{"compound": "O interstitial near the interface of SiO2 on the (0001) and (000-1) faces of 4H-SiC, model 3", "system": "0.3 Å into the 4H-SiC from interface 1, the Si face, (0001), of 4H-SiC against SiO2, bonded to 2 Si at charge 0, bonded to 2 Si at charge -2", "method": "HISS", "remark": "one site in one model; a metastable level in HSE06; its depth differs with its charge; the same calculation in HSE06 missed its lab check", "defect level (-1/-2) above E_V of 4H-SiC [eV]": 1.78}